Calculated properties

Q: What does r2SCAN give for rhombohedral In5PBi2Sb2 (#160)?
A: The ρ is 6.097 g/cm^3, the ⟨d_NN⟩ is 2.774 Å, the unit-cell edge length a is 4.600 Å, the c is 56.48 Å and the mean first-shell distance at the In site is 2.814 Å.

Task: estimate the r2SCAN result for rhombohedral Ti2BTe (#166).
Answer: ρ 5.961 g/cm^3, ⟨d_NN⟩ 2.427 Å, unit-cell edge length a 3.449 Å, c 18.99 Å and average distance from the Ti site to its 3 nearest neighbors 2.284 Å